Computed values

Task: estimate the r²SCAN+rVV10 result for the reaction Zr-O-H* + Sn(NMe2)4 → Zr-O-Sn(NMe2)3* + HNMe2 (next cycle's ligand exchange; following O-H* + ZrCl4 → O-ZrCl3* + HCl and then O-ZrCl3* + H2O → O-ZrCl2(OH)* + HCl and then O-ZrCl2(OH)* + H2O → O-ZrCl(OH)2* + HCl and then O-ZrCl(OH)2* + H2O → O-Zr(OH)3* + HCl; the grafted Zr is bonded to one O and one OH of the surface) on (101) face of α-cristobalite (SiO2) bearing 4.9 single silanols (≡Si–OH) per square nanometre (1.63 nm² supercell).
Answer: TS bond length of the new H-N bond 1.30 angstrom, TS bond length of the new Sn-O bond 3.46 angstrom, saddle-point distance R(O···H) of the bond broken in the reaction 1.20 angstrom, saddle-point distance R(Sn···N) of the bond broken in the reaction 2.14 angstrom and transition-state ν_imag (lower bound) 535 cm^-1

Task: estimate the RPBE//rev-vdW-DF2 result for the reaction Ru(cymene)(tmm)* → Ru(tmm)* + cymene* on Ru(0001) precovered with 7.5 O per nm² (1.59 nm² cell, cymene: p-cymene, tmm: trimethylenemethane) (remark: the path may rise further; any barrier to entering the layer is left out; only an estimate, as no saddle converged).
Answer: E_a,app (from the gas-phase reactant) 2.47 eV